Calculated properties

- gas-phase dissociative ionization e⁻ + Ni(MeCp)(OH) → Ni(OH) + MeCp⁺ + 2 e⁻: B2GP-PLYP-D3(BJ)//ωB97X-D3(BJ) (remark: not checked against measurements; spin-contaminated; an electronic state is unsure; a ground state's spin is unsure) thermochemical threshold energy at 0 K 11.66 eV
- amorphous HfO2 with 6.7 OH/nm², bis(ethylcyclopentadienyl)ruthenium adsorbed on a full inhibitor layer of ethanol (bound by EtOH + OH* → C2H5O* + H2O; 5.9 per nm²), supercell area of 1.19 nm²: transition-state theory on HSE06-D3(BJ)//r2SCAN+rVV10 (remark: not checked against measurements; one patch of a glass that a learned potential made; with estimated vibrations) Arrhenius activation energy of molecular desorption (250 °C) 0.75 eV, log10 of the rate constant of molecular desorption in s⁻¹ (150 °C) 9.3, log10 of the rate constant of molecular desorption in s⁻¹ (250 °C) 11.0, log10 of the rate constant of molecular desorption in s⁻¹ (350 °C) 12.2